Calculated properties

At the HSE06-D3(BJ)//r2SCAN+rVV10 level, the reaction O-H* + MoO2Cl2 → O-MoO2Cl* + HCl at a full inhibitor layer of (dimethylamino)trimethylsilane (bound by SiMe3(NMe2) + H* → SiC3H9* + C2H7N; 2.5 per nm²) on amorphous Si2N2O (1.7 NH2/nm², 3.4 OH/nm², 3.4 NH/nm²) (slab cell with a surface area of 1.18 nm²) (remark: not checked against measurements; its edge-sharing tetrahedra may be unusually reactive; one patch of a glass that a learned potential made; the slab has a lower form) shows a transition-state energy referenced to the reactants at infinite separation of 0.82 eV, an activation barrier relative to the adsorbed state of 1.38 eV, a ΔE_r for forming the adsorbed products from the non-interacting reactants of 0.69 eV and a reaction energy including product desorption, relative to the separated reactants of 0.33 eV.

According to HISS, molecular O2 at an interstitial site in a-In-Zn-O (In:Zn atomic ratio 1:3) (at a site beside a void where it rests at charge 0 as a triplet O2 molecule, with O bonded to Zn at 2.36 Å, and O bonded to Zn at 2.31 Å) (remark: a learned potential made the glass; not checked against measurements, and a related check on crystals missed; one site in one model) has an E_CBM - E(2-/-) of 1.02 eV.

At the HSE06 on r2SCAN geometries level, an In atom (bonded to 5 O; 3.48 Å from the defect) at an O vacancy holding one H (charge +1; as H on metal; the missing O was bonded to 3 In and 1 Ga; nearest metals In at 2.2 Å, In at 2.3 Å, Zn at 2.8 Å, In at 2.8 Å and Ga at 3.3 Å) in a-In–Ga–Zn–O with cation ratio In:Ga:Zn = 4:1:1 (remark: such values missed their lab check, which had only other elements; a learned potential made the glass) shows a ¹¹⁵In NQCC (C_Q) of 221 MHz.

According to TASK, a regular Si-Si bond with added 2 H near the interface of SiO2 on Si(001) (model 2) (1.9 Å from interface 1 on the Si side) (remark: one site in one model; one charge is only metastable; the defect moves or rebonds away from this site; the same calculation in HSE06 missed its lab check) has a Fermi energy relative to the Si VBM at which charge states +2 and 0 are equally stable of -1.16 eV and a Fermi energy relative to the Si VBM at which charge states +1 and 0 are equally stable of -2.41 eV.

At the HSE06 on r2SCAN geometries level, a Zn atom (bonded to 4 O; 3.71 Å from the defect) at an O vacancy holding one H (charge +1; as H on metal; the missing O was bonded to 4 In; nearest metals In at 2.1 Å, In at 2.2 Å, In at 2.6 Å, In at 3.0 Å and In at 3.5 Å) in amorphous oxide of In and Zn in the atomic ratio 2:1 (remark: such values missed their lab check; a learned potential made the glass) shows a C_Q(⁶⁷Zn) of -18.7 MHz.

At the r2SCAN meta-GGA level, a Ga atom (bonded to 4 O; 2.90 Å from the defect) at interstitial H (charge +1; as a hydroxyl; nearest metals Ga at 2.4 Å, In at 2.7 Å, Ga at 2.8 Å, Zn at 2.9 Å and Ga at 2.9 Å) in underdense amorphous InGaZnO4 of density 5.53 g/cm³ (remark: not checked against measurements; a learned potential made the glass; without the cell's charged background, about 0.2 eV higher per unit of positive charge; with the core hole its sign may differ) shows a Ga 1s binding energy shift without final-state effects, relative to the Ga average in the defect-free film of 0.11 eV and a Ga 1s binding energy shift without final-state effects, relative to the same atom in the absence of the defect of 0.17 eV.

According to PBEsol + Landauer transport, the interface between two Si-terminated fluorite CoSi2(111) slabs with 11.4 interfacial N atoms per nm² (stack order from bottom to top, close-packed directions parallel, twin-related electrodes) (remark: the same calculation in r2SCAN missed its lab check on sharp joins of pure metals; an idealized interface; a lower structure may exist) has an AR of 8.54 fΩ m², a ⟨R⟩, average electron reflection probability of 87.7 % and a Landauer–Büttiker conductance per unit area of 0.1027 ×10¹⁵ S/m².

At the B2GP-PLYP-D3(BJ)//ωB97X-D3(BJ) level, the gas-phase dissociative ionization e⁻ + GaH(NMe2) → Ga(NMe2) + H⁺ + 2 e⁻ (remark: not checked against measurements) shows a thermodynamic energy threshold E_thr at 0 K of 14.83 eV.

According to r2SCAN meta-GGA, Ge on In's site at the inversion domain boundary of the type IDB* on (10-10) in InN (P63mc) (charge +1) (remark: not checked against measurements) has a ΔE_seg (site adjacent to the fault plane, nearest position, negative = segregation favored) of -0.020 eV and an E_seg at the most stable site near the fault, negative for binding of -0.170 eV.

At the ωB97M-V/SMD//B3LYP-D4 with 12 explicit outer waters level, the acid dissociation [NbOCl(OH)3(H2O)]⁻ ⇌ [NbOCl(OH)4]²⁻ + H⁺ in aqueous solution (remark: this method missed its lab check; the method's mean absolute error on like measurements is 1.6 log units; a species often fell apart among outer waters) shows an acid dissociation constant (pKa) at 25 °C of 8.6 and a ΔG° of reaction at 25 °C of 48.8 kJ/mol.

According to HISS, O vacancy near the amorphous HfO2/amorphous InGa3Zn2O8 interface (6.3 Å into the amorphous InGa3Zn2O8 from interface 2, total charge +2, reaction: H in the O vacancy + H on a nearby anion → the vacancy + H2) (remark: one path at one site in one model; an end point may not be fully relaxed; may include a change elsewhere in the stack; not checked against measurements) has an energy barrier from the initial state to the transition state of 2.53 eV, a barrier height for the reverse reaction of 0.27 eV and an energy of reaction (final minus initial state) of 2.26 eV.

According to r2SCAN+rVV10//rev-vdW-DF2, the conversion of MoO(NH2)Cl4* and H* to MoO(NH2)Cl3* and HCl* on the mixed Mo–N termination of β-Mo2N(001) (remark: this method puts whole depositions too far uphill; may include the slab's own magnetism) has a ΔE_rxn (species adsorbed separately) of -0.30 eV.

At the DFT-LDA level, w-Zn0.67Mg0.33O with Li at 8.33% of the metal sites and charge-balancing vacancies at 4.17% of the O sites (unstressed, disorder represented by a single Zn28Mg16Li4O46 quasirandom cell) (remark: not checked against measurements) shows a kt² of 14.4 %.

At the r2SCAN+rVV10//rev-vdW-DF2 level, Al(C2H5)2Cl on Al-terminated θ-CuAl2(001) (remark: the same calculation in rev-vdW-DF2 missed its lab check on binding energies) shows a Gibbs free energy change on adsorption (harmonic) at 200 °C and 10 Pa of -0.26 eV, a Gibbs free energy change on adsorption (harmonic) at 300 °C and 10 Pa of 0.01 eV and a Gibbs free energy change on adsorption (harmonic) at 400 °C and 10 Pa of 0.28 eV.

At the DFT-LDA level, Hf0.5Zr0.5O2:Ti (Pca2₁, Ti on 6.25% of cation sites) ((111) layer strained biaxially by -1%, random alloy modelled by a single Hf15Zr15Ti2O64 SQS, no domain walls, long axis as 1 and polarization direction as 3, fluorite taken as the nonpolar reference) (remark: not checked against measurements) shows an e33 of -1.85 C/m2, an e31 of -1.30 C/m2, an e32 of -1.69 C/m2, an e15 of -0.21 C/m2 and an e24 of 0.81 C/m2.

At the ωB97M(2)//PBE0-D3(BJ) level, the gas-phase reaction SiF3(OtBu) → SiF2(OtBu) + F shows a bond dissociation energy at 298 K (as an enthalpy) of 680.0 kJ/mol.

At the r2SCAN+rVV10 level, Gd-doped polar orthorhombic Hf0.5Zr0.5O2 (Pca2₁) with Gd on 18.8% of cation sites and charge-compensating vacancies on 4.69% of O sites (unstressed, disorder represented by a single Hf13Zr13Gd6O61 quasirandom cell) (remark: the polar phase is strongly distorted; a more distorted form of the stress-free polar phase is lower) shows a unit-cell volume per cation site of 34.78 Å3 and an average anion off-centring along the polar direction, relative to the fluorite sites of 0.186 Å.

At the ωB97X-D3(BJ) level, gaseous MgH(OiPr)⁻ (doublet, anion of: hydrido(isopropoxo)magnesium) shows a charge on the Mg atom from Hirshfeld population analysis (HPA) of -0.09 e, a Hirshfeld atomic charge of the terminal H on the Mg centre of -0.32 e, a net Hirshfeld charge on the OiPr ligand of -0.59 e, an integrated spin density on the Mg atom (Hirshfeld partitioning) of 0.83, a Hirshfeld ρ_s of the terminal H at the central Mg of 0.07 and a Hirshfeld fragment spin of the propan-2-olato ligand of 0.10.

According to RPBE, NNb (No. 225) (pure shear stress on the (001) plane in the [110] direction) (remark: in r2SCAN the structure is unstable, or nearly so, even before it's strained) has a shear component of the Cauchy stress at an imposed shear strain of 38.5% of 25.5 GPa, a shear component of the Cauchy stress at an imposed shear strain of 42% of 26.6 GPa, a shear component of the Cauchy stress at an imposed shear strain of 43.8% of 26.6 GPa, a shear component of the Cauchy stress at an imposed shear strain of 44.6% of 26.3 GPa and a shear component of the Cauchy stress at an imposed shear strain of 45.5% of 25.3 GPa.

According to DFT (PBEsol), the band of the bend of OH bonded to Ge and Hf (the higher in wavenumber of 2 such; one mode per cell) at the reacting site after the step O-H* + HfCl4 → O-HfCl3* + HCl on Ge(100)-(2×1) with coadsorbed OH and H (one pair per dimer, all OH along one edge of the dimer row) (A_cell = 1.3 nm²) (remark: not checked against measurements; the product may have lower forms; rough, from few k-points) has a total in-plane IR intensity per cell (both components added) of 150 km/mol.

According to HSE06 on r2SCAN geometries, a Zn atom (bonded to 4 O; 3.09 Å from the defect) at interstitial H (charge +1; as a hydroxyl; nearest metals Zn at 2.4 Å, Ga at 2.4 Å, Ga at 2.5 Å, Ga at 2.5 Å and Zn at 2.6 Å) in a-In–Ga–Zn–O with cation ratio In:Ga:Zn = 1:3:6 (remark: such values missed their lab check; a learned potential made the glass; includes a lasting rearrangement of the glass) has a C_Q(⁶⁷Zn) of -18.0 MHz.

According to PBEsol + Landauer transport, the Cl-doped Σ7 (321)[-111] symmetric tilt grain boundary of fcc Rh (substitutional at Rh site, 1.23 solute atoms/nm²) (remark: the same calculation in r2SCAN missed its lab check on pure metals' clean boundaries; may not be converged) has a Δγ_GB (specific resistance change from the clean GB) of 0.017 fΩ m², an AR of 0.524 fΩ m², a ⟨R⟩, average electron reflection probability of 54.6 % and a Landauer–Büttiker conductance per unit area of 1.043 ×10¹⁵ S/m².

According to r2SCAN ΔSCF on r2SCAN+rVV10 geometries, a surface Mo atom (bonded to 10 Mo, and to S of the adsorbate; 0.1 Å above the adsorbate-free surface's top heavy atom; one of 2 alike) beside intact adsorbed H2S on clean Mo(110) (surface concentration Γ = 0.89 nm⁻²) (remark: at best metastable, as a reacted form is lower) has a Mo 3d5/2 binding energy (referenced to the Fermi level, calibrated to one measured line) of 227.73 eV, a ΔE_B(Mo 3d5/2) relative to the substrate line of -0.17 eV, a Mo 3d5/2 CLS in the initial-state approximation, relative to the substrate peak of -0.06 eV and a final-state term of ΔE_B(Mo 3d5/2) relative to the substrate peak of -0.11 eV.

According to CCSD(T)//ωB97X-D3(BJ), the dissociation of GaBr2I into GaBr2 and I in the gas phase (remark: not checked against measurements) has a bond dissociation energy at 0 K of 2.84 eV.

At the PBEsol (partly with r2SCAN force constants) + T-matrix and Boltzmann transport level, a substitutional Ag dopant (Ag_{Si}) in diamond cubic Si (No. 227) (defects of charge +1, ignoring scattering from mobile carriers) (remark: the same calculation in r2SCAN missed its lab check on dopants that give free carriers; may not be converged in the phonon mesh; rough, as its electronic state depends on the k-points; the force constants are rough; sensitive to a small gap between the defect's levels) shows a lattice thermal conductivity κ_L (300 K, 1e17 defects/cm³) of 129 W m⁻¹ K⁻¹, a lattice thermal conductivity (LTC) with 1 × 10^18 defects/cm^3 at T = 300 K of 117 W m⁻¹ K⁻¹, a lattice heat conductivity for 1 × 10¹⁹ defects per cubic centimeter at 300 K of 82.4 W m⁻¹ K⁻¹ and a κ_latt(300 K) at a defect concentration of 1×10²⁰ cm⁻³ of 35.7 W m⁻¹ K⁻¹.

According to rev-vdW-DF2, the surface reaction Ir(CH3C(CH2)CH3)(CO)3(ads) → Ir(CO)3(ads) + CH3C(CH2)CH3(ads) on IrAl(110) with mixed Al/Ir termination (remark: this method missed its lab check; no saddle, and the path may rise further) has an energy of the highest point on the proposed path relative to the adsorbed reactant of 0.13 eV.

According to ωB97X-D3(BJ), the gas-phase adduct of MoOCl4 with H2O2 preceding protonolysis to MoO(OOH)Cl3 and HCl (calculated as a singlet) has a H-Cl internuclear distance for the bond formed in going from reactants to products of 2.31 Å and a Mayer bond index of the H-Cl bond that the reaction creates of 0.07.

At the HSE06-D3(BJ)//r2SCAN+rVV10 level, the reaction O-Zr(NMe2)3* + NH3 → O-Zr(NH2)(NMe2)2* + HNMe2 (co-reactant's ligand exchange; following O-H* + Zr(NMe2)4 → O-Zr(NMe2)3* + HNMe2; the grafted Zr is bonded to one O and one OH of the surface) on α-cristobalite SiO2(101) terminated by 4.9 non-geminal single silanol groups per nm² (lateral cell area of 1.63 nm²) (remark: not checked against measurements; other bonds change too) shows an E_rxn (separated products vs. separated reactants) of -0.97 eV, an E_rxn with the gaseous product still adsorbed, relative to the separated reactants of -1.78 eV and an energy required to desorb the gaseous product of 0.81 eV.

According to HSE06+D3(BJ)//r2SCAN+rVV10, an adsorbed iridium cluster of 6 atoms on single-layer WSe2 (no reaction with the surface) (remark: the same calculation in r2SCAN+rVV10 missed its lab check) has an energy of the heaped or upright form less the flat-lying form of -1.53 eV.

At the r2SCAN + defect scattering theory level, a substitutional Cu dopant (Cu_{Al}) in Al (No. 225) shows a residual resistivity per atomic percent in the dilute limit of 0.852 μΩ cm per at.%.

According to HSE06 hybrid DFT, polar orthorhombic (Pca21) ZrO2 with Zn on 3.12% of the cation sites and compensating vacancies on 1.56% of the O sites (stress-free, one quasi-random Zr31ZnO63 cell) has an average clamped static dielectric constant of 24.8, a clamped static relative permittivity along a (long axis) of 20.7, a clamped static relative permittivity along b of 26.3 and an ε_cc(0) at fixed strain, c being the polar axis of 27.3.

According to transition-state theory on HSE06-D3(BJ)//r2SCAN+rVV10, BCl3 adsorbed on bare Si0.5Ge0.5(100) in the p(2×2) buckled-dimer reconstruction (1.22 nm² periodic slab, gas held at 10 Pa) (remark: not checked against measurements; one random arrangement of the alloy) has a log10 of the equilibrium site occupancy (fraction of sites) by the intact molecule at 250 °C, neglecting reactions of -6.6.